According to r²SCAN, cubic Cs2KNiF6(110) surface (#225) (slab thickness = 12.5 Å) (remark: doubtful) has a net spin moment of 0.2 μ_B/atom.